Simulation summary

ZrNbO4F in P2221 was studied in DFT-r2SCAN, where its magnetic moment equals 0.00 μB/atom.
Within DFT-HSE06, Bi<sub>2</sub>TeO<sub>6</sub> in C2/c, #15 is found to have a magnetic moment of 0.00 μB/atom.
Within DFT-HSE06, orthorhombic lithium indium selenide is found to have a magnetic moment of 0.00 μB/atom.
Al<sub>7</sub>IrW<sub>12</sub>O<sub>48</sub> in P1, #1 was studied in DFT-r2SCAN, where its magnetic moment equals 0.00 μB/atom.